DFT results

the monoclinic Al2O3 (100)/cubic NiAl (110) interface was studied in r2SCAN+rVV10 (remark: this method missed its lab check), where its zero-frequency relative permittivity of the film in the normal direction equals 8.12.

a VSi2 contact to Si (110), with Sr segregated at the interface was studied in r²SCAN, where its interfacial energy per unit area (γ_int) equals 1.37 J m⁻².

F-43m ZnTe(111)B on R-3m GeSb2Te4(0001) was studied in r2SCAN+rVV10, where its work per unit area to separate the interface into two free surfaces equals 0.37 J m⁻², its shortest film–substrate distance equals 2.69 angstrom and its interface dipole equals 1.33 eV.

Within r2SCAN+rVV10, the fcc Co (100)/orthorhombic BaTiO3 (100) interface (remark: this method failed a lab check: work of separation) is found to have a work per unit area to separate the interface into two free surfaces of 2.00 J m⁻².

Within r²SCAN, a crystalline ZrC gate electrode on a-HfO2, with 4.5 O/nm² at the interface (remark: a learned potential made the glass; this method failed its lab check) is found to have a metal gate effective work function of 3.368 eV.

tetragonal Ba2SnO4 (001) covered by rutile IrO2 (110) was studied in r2SCAN+rVV10 with HSE06 band edges (remark: this method failed a lab check: a barrier's change between two metals on one substrate), where its Schottky barrier Φ_n equals 1.93 eV and its Schottky barrier Φ_p equals 2.49 eV.

Within r²SCAN, a Sc2Pt contact to c-BN (110) is found to have an interfacial energy per unit area (γ_int) of 1.74 J m⁻².

P-3m1 Pr2O3(0001) on Pmc21 ScAlN2(010) [wurtzite (10-10)] was studied in r2SCAN+rVV10 with HSE06 band edges (remark: 4f levels left out), where its VBO (Pr2O3 − ScAlN2) equals -1.75 eV and its CBO (Pr2O3 − ScAlN2) equals -0.76 eV.

Within r2SCAN with HSE06 band edges, a PdH contact to AlGaAs2 (001) (remark: this method failed its lab check) is found to have a Schottky barrier Φ_n of 0.98 eV and a Schottky barrier Φ_p of 0.76 eV.

Mg2Au on AlN(0001) was studied in r²SCAN, where its interfacial energy per unit area (γ_int) equals 1.82 J m⁻².

Within r2SCAN+rVV10 with HSE06 band edges, monoclinic CaGa4O7 (110) covered by cubic LaB6 (111) (remark: this method failed a lab check: a barrier's change between two metals on one substrate) is found to have a Schottky barrier Φ_n of 0.77 eV and a Schottky barrier Φ_p of 3.71 eV.

Within r2SCAN+rVV10 with HSE06 band edges, tetragonal SrWO4 (101) covered by orthorhombic PtF4 (110) is found to have a VBO (PtF4 − SrWO4) of -0.91 eV and a CBO (PtF4 − SrWO4) of -3.56 eV.

Se substituting for As at the Au(001)/GaAs(001) interface (areal density 1.56 × 10¹⁴ cm⁻²) was studied in HSE06 (remark: the reference site may not be converged; a lone dopant may differ; an idealized interface; the same calculation in r2SCAN failed its lab check on Si and Ge), where its E(solute at interface) − E(solute in bulk GaAs) equals -1.01 eV.

Pt (111)/La2O3 (0001) was studied in r2SCAN+rVV10 with HSE06 band edges, where its Schottky barrier Φ_n equals 3.32 eV.

monoclinic ScAl3N4 (010) [wurtzite (11-20)] covered by hcp Os (10-11) was studied in r2SCAN+rVV10 with HSE06 band edges (remark: this method failed a lab check: a barrier's change between two metals on one substrate), where its Schottky barrier Φ_n equals 2.63 eV and its Schottky barrier Φ_p equals 2.41 eV.

a crystalline MoZrN2 gate electrode on a-HfO2, with 4.5 O/nm² at the interface was studied in r2SCAN with HSE06 band edges (remark: a learned potential made the glass; doubtful), where its Schottky barrier Φ_p equals 3.136 eV.